Computed values

r2SCAN with spin-orbit coupling predicts that ordered HgGe0.5Si0.5As2 [I-4] has an inversion energy by r2SCAN (negative if inverted) of -0.31 eV.

r2SCAN with spin-orbit coupling predicts that Bi2GeTe4 [R-3m] has an inversion energy by r2SCAN (negative if inverted) of -0.03 eV.

r2SCAN with spin-orbit coupling gives BeSnSb2 [I-42d] an inversion energy by r2SCAN (negative if inverted) of 0.33 eV.

r2SCAN with spin-orbit coupling gives Ge5Te6 [R-3m] an inversion energy by r2SCAN (negative if inverted) of -0.38 eV.